Simulation summary

1. In4AsP3 [P-43m], interstitial Pt, an ordered alloy: hybrid DFT (HSE06) (remark: a lower state may be missing; spin-orbit coupling matters here, and is left out; less sure for a partly filled d or f shell; this method missed its lab check) E(1+/0) - E_VBM 0.35 eV, E_CBM - E(1+/0) 0.80 eV
2. zinc-blende AlSb, aluminum-site platinum (Pt_{Al}): G₀W₀@r2SCAN + r2SCAN+rVV10 relaxation energies (remark: spin-orbit coupling matters here, and is left out; less sure for a partly filled d or f shell; a doubtful quasiparticle; not converged with the cell's size; not checked against measurements) E(0/1-) - E_VBM 0.88 eV